DFT results

BiGaTeO6 [P312], (0001) surface, ending in half a plane of Bi over 3 O by DFT-r2SCAN -> outer atoms move out from slab middle (Bi) -0.39 Å
orthorhombic BeGeN2 [Pna2_1, no. 33], point defect Ge_{N}, 4a (0.09, 0.63, 0.39) by r2SCAN with HSE06 band edges (remark: further charges may be stable) -> unpaired electrons (charge +3) 0.00, unpaired electrons (charge +2) 1, unpaired electrons (charge +1) 0.00, unpaired electrons (charge 0) 1, unpaired electrons (charge -1) 0.00
Sn2SeS3 [Pm] by r2SCAN+rVV10 -> nearest neighbours (Sn–S) 2.57 Å, nearest neighbours (Sn–Se) 2.68 Å
Dion–Jacobson layered perovskite CsBa2Ta3O10, point defect Ti_{Ta}, Wyckoff position 1d (0.5, 0.5, 0.5), growth conditions most favorable for the defect by r2SCAN with HSE06 band edges (remark: further charges may be stable) -> formation energy with Fermi level at valence band top (charge 0) 1.25 eV, formation energy with Fermi level at valence band top (charge -1) 2.22 eV